Computed values

Formula, System, Method, Remark, Result
non-crystalline In–Ga–Zn oxide with [In]:[Ga]:[Zn] = 2:1:2, "O atom (bonded to 2 In and 1 Ga at 1.83 to 2.15 Å) (the lower in coupling of 2 such), pristine, quenched model 7", HSE06 on r2SCAN geometries, such values missed their lab check; a learned potential made the glass, ¹⁷O C_Q 4.45 MHz
monoclinic hafnium oxide, "complex formed by substitutional W on the Hf site and substitutional Mg on the Hf site, charge +1, spin 1/2, about C1 symmetry, nucleus: W with 7 O at 1.80 to 2.24 Å, part of the defect, 3.7 Å from the atom with the most spin", HSE06, transition-metal guests' couplings missed their lab check; this charge is never the stable one; the PAW potential made test molecules' isotropic parts too large; the isotropic part lacks core polarization; in a test radical the isotropic part was over 25% off the all-electron value, smallest-magnitude principal value of A(¹⁸³W) -0.10 MHz; ¹⁸³W hyperfine tensor principal value of intermediate magnitude -0.17 MHz; ¹⁸³W principal hyperfine coupling constant of largest magnitude -0.22 MHz
Ge–Ge bond scission in Ge(GeH₃)₂(OH)-GeH₃ (Ge cluster model) by aqueous OH⁻ in the presence of N(CH₃)₄⁺, "direct mechanism with no adduct intermediate, 3 additional explicit waters, preformed etchant complex at 1 mol/L", r2SCAN-D4/SMD//B3LYP-D4, this method missed its lab check, "Gibbs energy change ΔG for forming the prereaction complex from the separated reactants at 25 °C -3.1 kJ mol⁻¹; G_rel of the intermediate after bond scission and attachment of a new group to the center (25 °C, reference: separated reactants) 49.0 kJ mol⁻¹; ΔG of TS2 vs. separated reactants (H transfer, 25 °C) 63.4 kJ mol⁻¹; ΔGPC relative to isolated reactants (T = 25 °C) 10.7 kJ mol⁻¹"
dissociation of adsorbed HCOOH to adsorbed HCO and OH on the Mo(110) surface with (CH₃)₃CN preadsorbed at a coverage of 1.7 nm⁻², surface cell area 1.75 nm², harmonic transition-state theory on r2SCAN+rVV10//rev-vdW-DF2, the same calculation in rev-vdW-DF2 missed its lab check on clean surfaces' barriers; any barrier to entering the layer is left out, "log10(reaction probability per collision from the gas) at 300 °C, site blocking by the layer ignored 0.0"